{"compound": "BiZrHf (110) surface", "space_group": "I4mm", "system": "10.6 Å film", "method": "DFT (PBEsol)", "surface energy [J/m2]": 1.33}